Computed values

PtPdAgGa in P4mm, No. 99, neutral platinum-on-palladium antisite defect, 32-atom cell, from the pure elements by optB88-vdW (remark: doubtful: it includes the strain energy of another functional's geometry) → defect formation energy 0.09 eV
Hf2NbTi2C5 in R-3m, No. 166, neutral titanium vacancy, 40-atom cell, from the pure elements by DFT (r2SCAN) → defect formation energy 8.37 eV
TiIrP in Pnma, No. 62, neutral titanium-on-iridium antisite defect, 24-atom cell, from the pure elements by SevenNet-0 (machine-learned potential) → defect formation energy -0.50 eV
MgCd2S2Se in Cm, No. 8, neutral cadmium vacancy (site 4 of 4), 36-atom cell, from the pure elements by DFT (r2SCAN) → defect formation energy 3.94 eV
Cu2Te in C2/m, No. 12, neutral tellurium vacancy, 24-atom cell, Te-rich by r2SCAN+D3(BJ)+SOC (remark: doubtful: it includes the strain energy of another functional's geometry) → defect formation energy 2.04 eV
Ca2Zn3Ga4Al in P-4m2, No. 115, neutral zinc vacancy (5-fold site), 40-atom cell, from the pure elements by DFT (LDA) (remark: doubtful: it includes the strain energy of another functional's geometry) → defect formation energy 1.12 eV
Fe3Co4Pt in I4/mmm, No. 139, neutral iron-on-platinum antisite defect, 32-atom cell, from the pure elements by hybrid DFT (HSE06) (remark: doubtful: it includes the strain energy of another functional's geometry) → defect formation energy -0.64 eV
SnGe5Se5Te in P3m1, neutral Ge-on-Te antisite, 48-atom cell, from the pure elements by AM05 (remark: doubtful: it includes the strain energy of another functional's geometry) → defect formation energy 1.13 eV
Ti3PtO in I4/mcm, No. 140, neutral titanium vacancy (14-fold site), 40-atom cell, from the pure elements by DFT (r2SCAN) → defect formation energy 1.03 eV
BaZnGa in Pnma, No. 62, neutral zinc self-interstitial, 24-atom cell, from the pure elements by DFT-PBEsol → defect formation energy 1.16 eV
BaInVF6 in P3m1, No. 156, neutral barium self-interstitial, 27-atom cell, from the pure elements by WC (remark: doubtful: it includes the strain energy of another functional's geometry) → defect formation energy -1.50 eV
WMo2Ru5 in Fmm2, neutral Ru-on-W antisite, 32-atom cell, from the pure elements by GAM (remark: doubtful: it includes the strain energy of another functional's geometry) → defect formation energy 0.09 eV
HgZn7SeTe7 in Pm, No. 6, neutral zinc vacancy (site 2 of 7), 32-atom cell, from the pure elements by rev-vdW-DF2 (remark: doubtful: it includes the strain energy of another functional's geometry) → defect formation energy 1.92 eV
CoPbO6At in P312, No. 149, neutral interstitial fluorine atom, 27-atom cell, from the pure elements by DFT-PBEsol → defect formation energy -0.90 eV
Be2HgZn3Te6 in Cm, No. 8, neutral tellurium vacancy (site 1 of 6), 36-atom cell, from the pure elements by hybrid DFT (HSE06) (remark: doubtful: it includes the strain energy of another functional's geometry) → defect formation energy 3.41 eV
Hf6Ir5Rh in P-1, No. 2, neutral iridium vacancy (next to 8 Hf, 4 Ir and 2 Rh), 24-atom cell, from the pure elements by rev-vdW-DF2 (remark: doubtful: it includes the strain energy of another functional's geometry) → defect formation energy 2.52 eV
Rh2ZnGe in Fm-3m, No. 225, neutral germanium-on-zinc antisite defect, 32-atom cell, from the pure elements by hybrid DFT (HSE06) (remark: doubtful: it includes the strain energy of another functional's geometry) → defect formation energy 1.13 eV
Pb8SSe7 in Pmmm, No. 47, neutral lead vacancy (site 2 of 4), 32-atom cell, from the pure elements by AM05 (remark: doubtful: it includes the strain energy of another functional's geometry) → defect formation energy 2.15 eV
NbV2Ga2 in C2/m, No. 12, neutral gallium vacancy, 30-atom cell, from the pure elements by PET-OMat-S (machine-learned potential) → defect formation energy 2.60 eV
Ga3Al4P6Sb in R3m, No. 160, neutral phosphorus vacancy (site 2 of 6), 42-atom cell, from the pure elements by hybrid DFT (HSE06) (remark: doubtful: it includes the strain energy of another functional's geometry) → defect formation energy 4.50 eV
YAuBi2 in P4/mmm, neutral Y-on-Bi antisite, 32-atom cell, from the pure elements by r2SCAN+SOC → defect formation energy -1.99 eV
PdCuP2O7 in C2, No. 5, neutral oxygen vacancy (site 1 of 4), 33-atom cell, from the pure elements by MACE-MPA-0 (machine-learned potential) (remark: not the ground state) → defect formation energy 3.92 eV
SrLaIn in P63/mmc, No. 194, neutral lanthanum-on-indium antisite defect, 36-atom cell, from the pure elements by PBEsol+D3(BJ) (remark: doubtful: it includes the strain energy of another functional's geometry) → defect formation energy 2.38 eV
Zr6FeAl2 in P-62m, No. 189, neutral aluminum vacancy, 27-atom cell, from the pure elements by AM05 (remark: doubtful: it includes the strain energy of another functional's geometry) → defect formation energy 2.82 eV
In3Al3PSb5 in P3m1, No. 156, neutral phosphorus-on-antimony antisite defect (site 2 of 5), 36-atom cell, from the pure elements by WC → defect formation energy -0.29 eV
Hf2Pt2S3Se5, neutral selenium vacancy (site 2 of 3) in a sheet, 36-atom cell, from the pure elements by SevenNet-l3i5 (machine-learned potential) → defect formation energy 0.92 eV
B4PAs2Sb in R3m, No. 160, neutral boron-on-antimony antisite defect, 32-atom cell, from the pure elements by DFT (r2SCAN) → defect formation energy 1.01 eV
Sr6NbO8 in Fm-3m, No. 225, neutral oxygen vacancy (6-fold site), 30-atom cell, from the pure elements by hybrid DFT (HSE06) (remark: doubtful: it includes the strain energy of another functional's geometry) → defect formation energy 6.67 eV
CoPd5As in P4/mmm, No. 123, neutral arsenic vacancy, 28-atom cell, from the pure elements by DFT-PBEsol → defect formation energy 2.95 eV
Pd3Ag2Al in C2/m, neutral Ag vacancy (site 2 of 3), 36-atom cell, from the pure elements by DFT (LDA) (remark: doubtful: it includes the strain energy of another functional's geometry) → defect formation energy 1.31 eV
Zn2GeSiN4 in I-42m, No. 121, neutral silicon-on-germanium antisite defect, 40-atom cell, from the pure elements by WC (remark: doubtful: it includes the strain energy of another functional's geometry) → defect formation energy -2.09 eV
Cu4Al3 in R-3, No. 148, neutral aluminum vacancy, 28-atom cell, Cu-rich by PET-MAD-S 1.6 (machine-learned potential) → defect formation energy 0.33 eV